DFT results

Ca4Ag3Sn (Pmm2) by DFT-r2SCAN → energy width ΔE of the hyperbolic window 0.00 eV, average interband contribution to Im(ε) in the 800–2500 nm range 31